V4Ru3Co [P4/mmm], (110) surface, 4.2 Å film by r²SCAN (remark: doubtful) -> net magnetization 0.24 Bohr magnetons per atom
(112̄0) TbPtP surface [P6̄m2], t_film = 4.1 Å by r²SCAN -> net magnetization 2.00 Bohr magnetons per atom
MoWMnAl [F4̄3m] by PBEsol -> net magnetization 0.47 Bohr magnetons per atom
Fe₂Pt₄Pd₃ [C2/m] by r²SCAN -> net magnetization 0.97 Bohr magnetons per atom
Cr2Co2C [C2/m] by r²SCAN -> net magnetization 0.87 Bohr magnetons per atom
BaY₂NiO₅ [Immm] by PBEsol (remark: not the ground state) -> net magnetization 0.14 Bohr magnetons per atom
(1 0 0) Fe₂Co₂Ni surface [I4mm], t_film = 6.1 Å by r²SCAN -> net magnetization 2.08 Bohr magnetons per atom
Fe₃CoPtNi [P4mm] by PBEsol -> net magnetization 1.79 Bohr magnetons per atom
Zr₃MoV₂Si₃ [Amm2] by r²SCAN -> net magnetization 0.44 Bohr magnetons per atom
L12 Fe₃Ge by r²SCAN -> net magnetization 1.95 Bohr magnetons per atom [experiment: saturation moment per atom = 1.65 μB (cubic)]
(1 0 0) Ba₂VS₄ surface [I4/mmm], t_film = 11.5 Å by HSE06 -> net magnetization 0.14 Bohr magnetons per atom
NaCl-type PuBi by r²SCAN (remark: not the ground state) -> net magnetization 2.52 Bohr magnetons per atom
Mo₂VO₆ [P4₂/mnm] by HSE06 -> net magnetization 0.11 Bohr magnetons per atom
Fe₃CoSn₄ [Im3̄m] by r²SCAN (remark: not the ground state) -> net magnetization 0.65 Bohr magnetons per atom
(0 0 1) AgNiO₂ surface [C2/c], t_film = 5.0 Å by r²SCAN -> net magnetization 0.25 Bohr magnetons per atom
VSn₂S₄Se₂ [C2/m], ultrathin sheet, 2-layer stack by r2SCAN+D3(BJ) -> net magnetization 0.11 Bohr magnetons per atom
HfFeNi4 [R3m] by HSE12s (remark: doubtful: the cell isn't fully relaxed) -> net magnetization 1.11 Bohr magnetons per atom
(1 0 0) Np₂Ni₂In surface [P4/mbm], t_film = 10.5 Å by rVV10 (remark: not the ground state) -> net magnetization 1.49 Bohr magnetons per atom
NiCo₃ [Pm3̄m] by SCAN -> net magnetization 1.57 Bohr magnetons per atom
Fe₄Co [Fmmm] by HSE06 -> net magnetization 2.64 Bohr magnetons per atom
BaVRuO₆ [P312] by HSE12 (remark: not the ground state) -> net magnetization 0.33 Bohr magnetons per atom
(1 0 0) FePt₄Ni₄ surface [I4/mmm], t_film = 7.8 Å by r2SCAN+rVV10 -> net magnetization 0.91 Bohr magnetons per atom
(112̄0) La₂FePdO₆ surface [R3̄], t_film = 8.5 Å by HSE06 (remark: not the ground state) -> net magnetization 0.40 Bohr magnetons per atom
(0 1 0) Sc₂Mn₂Ga₂C surface [C2/m], t_film = 8.2 Å by r²SCAN (remark: doubtful: the cells may be in different spin or electronic states, so their differences needn't come from the stated change) -> net magnetization 0.28 Bohr magnetons per atom